Computed values

HISS gives a sulfur-for-nitrogen substitution (S_N) (site 2 of 5) in CsSrN₉ [C2/c, #15] (1 in 36) a calculated widest gap in the density of states around E_F of 3.507 eV, a calculated HOMO-LUMO energy gap ΔE_HL of 3.507 eV, a net spin magnetisation per cell of 1 μB and a maximum local spin moment of 0.243 μB.
r²SCAN gives gallium arsenide [P4₂/mnm, #136] a calculated band gap of 1.00 eV. When GaAs (zincblende, F-43m) is measured, the band gap is 1.4 eV.
r²SCAN predicts that the (110) surface of Hf3Ru2Ni [P4/mmm] (9.0 Å film) has a N(E) within ~0.2 eV of E_F of 0.767 states/eV per atom.
HSEsol gives GeSiO4 [P-421m] a calculated widest gap in the density of states around E_F of 5.123 eV and a calculated HOMO-LUMO energy gap ΔE_HL of 5.123 eV.
PBEsol predicts that a silver-for-palladium substitution (Ag_Pd) in L12 PdCu₃ [Pm3̄m, #221] (1 in 8) has a ΔE_sub of 0.55 eV.
r²SCAN predicts that the (100) surface of Yb3Co [Pnma] (7.1 Å film) (remark: doubtful) has a N(E) within ~0.2 eV of E_F of 7.880 states/eV per atom.
HISS predicts that the (11-20) surface of MgCdZnSe3 [P3m1] (10.4 Å film) has a calculated direct gap E_g,dir of 3.092 eV.
PBEsol gives Pt substituting for Sc in 2H-ScCuO2 [P63/mmc] (1 in 8) (remark: doubtful) a calculated widest gap in the density of states around E_F of 0.453 eV. As measured, undoped ScCuO2 (phase not stated) has an optical gap of 3.3 eV.
PBEsol predicts that the (101) surface of V3Ni2 [I4/mmm] (9.9 Å film) has an E_vac − E_F of 4.41 eV.
PBEsol gives an aluminum-for-boron substitution (Al_B) in MnB₂TiO₆ [R3̄, #148] (12.5% Al) a net spin magnetisation per cell of 20 μB and a maximum local spin moment of 4.177 μB.
HSE06 predicts that an erbium-for-yttrium substitution (Er_Y) in Y₂C₃N₆ [C2/m, #12] (25% Er) has a calculated HOMO-LUMO energy gap ΔE_HL of 3.531 eV, a net spin magnetisation per cell of 3 μB and a maximum local spin moment of 2.976 μB.
r²SCAN predicts that an iron-for-silicon substitution (Fe_Si) in chalcopyrite zinc silicon phosphide (1 in 8) has a ΔE_sub of 2.01 eV.
PBEsol gives the (100) aluminum antimonide surface [P4₂/mnm, #136] (11.2 Å film) a calculated band gap of 0.33 eV. In the lab, bulk AlSb (F-43m) shows a band gap of 1.58 eV (indirect).
LDA gives the (010) ordered BaSe₀.₅Te₀.₅ surface [Pmmn, #59] (16.9 Å film) (remark: doubtful: it includes the strain energy of another functional's geometry) a surface energy γ of 0.35 J m-2.
PET-OMat-S (machine-learned potential) predicts that NbCoAl [Pnma] has a heat of formation of -0.35 eV/atom.
r²SCAN+D3(BJ) gives ordered In₀.₅Ga₀.₅P [R3̄m, #166] a calculated HOMO-LUMO energy gap ΔE_HL of 0.191 eV.
HSE06 gives a 2D form of copper(III) fluoride a conduction band minimum below the vacuum level of 7.94 eV.
PBEsol gives a neutral missing iridium atom (v_Ir) (site 3 of 3) in Ca₂Ir₄ZnP₃ [P4̄m2, #115] (30-atom cell) a N(E) within ~0.4 eV of E_F of 0.364 states/eV per atom.
PBEsol predicts that the (100) CsTl₂NbTe₄ surface [I4̄2m, #121] (12.3 Å film) has a surface energy γ of 0.17 J m-2.
r²SCAN+D4 gives a neutral cadmium self-interstitial (Cdᵢ) in ordered Cd₀.₂Zn₀.₈S [Cm, #8] (30-atom cell, from the pure elements) an E_form of 3.98 eV.
HSE06+D3 gives a 2D form of ordered HfS₁.₅Se₀.₅ [Pm, #6] (1 layer) an average nearest-neighbor distance of 2.551 angstrom, a geometric thickness (center to center of the outermost atoms) of 3.103 angstrom, a cell parameter a of 3.651 angstrom and a lattice constant b of 12.64 angstrom.
HISS gives ordered Hf₀.₅Ti₃.₅Mo₃ [Pm, #6] a calculated band gap of 0.00 eV.
EAM (force field) predicts that Ti₃MoCu₂ [P4/mmm, #123] (remark: doubtful: it relaxed to a cell whose proportions differ from the given one's by over 8%) has a lowest zone-center optical phonon frequency (negative if imaginary) of 113.1 cm⁻¹.
HSE06 gives the (110) TiNbPdZn surface [P4mm, #99] (5.9 Å film) (remark: doubtful: it includes the strain energy of another functional's geometry) a surface energy γ of 1.85 J m-2.
PBEsol predicts that the (112̄0) CuGePSe surface [R3m, #160] (17.3 Å film) has an E_vac − E_F of 4.88 eV.
PBEsol gives the (110) BaPt₂Sb₂ surface [C2/m, #12] (19.1 Å film) a N(E) within ~0.2 eV of E_F of 0.512 states/eV per atom.
PBEsol predicts that the (110) lithium metasilicate surface [Cmc2₁, #36] (4.7 Å film) has a conduction band minimum below the vacuum level of 1.73 eV.
PBEsol predicts that a zirconium-for-barium substitution (Zr_Ba) (6-fold site) in barium orthovanadate [R3̄m, #166] (8.33% Zr) has a net spin magnetisation per cell of 2 μB.
PBEsol+DMFT gives a slab cut parallel to the (110) plane of TiNbO₄ (about 7 Å thick ({100} on the underlying tetragonal axes), with S for the outermost O) a largest lasting magnetic moment of any d shell in the paramagnetic regime of 0.344 μB, a largest instantaneous d-shell moment m_inst of 1.556 μB and a quasiparticle mass enhancement of 1.324.
PBEsol+DMFT predicts that VSn₂ [I4/mcm, #140] has a calculated band gap of 0.00 eV.
PBEsol predicts that the (010) RuCoCu₂Al₅ surface [Imm2, #44] (18.5 Å film) has an average nearest-neighbor distance of 2.436 angstrom, an extent of the slab's atomic coordinates along the surface normal of 16.89 angstrom and a minimum interatomic distance of 2.373 angstrom.
r²SCAN predicts that the (101) Ruddlesden-Popper Sr₃Fe₂O₆ surface [I4/mmm, #139] (7.5 Å film) (remark: not the ground state) has a conduction band minimum below the vacuum level of 3.04 eV.